r2SCAN+rVV10 gives GaEt3 adsorbed on dried amorphous SiO2, with strained, exposed Si and 1.4 free OH per nm² (coverage 0.69 × 10¹⁴ cm⁻², molecular state) (remark: this method missed its lab check; one small patch, and a learned potential made the glass; the surface is metastable, as it has a lower form; at best metastable, as a reacted form is lower in r2SCAN+rVV10) a binding energy to the surface (negative if bound) of -0.91 eV.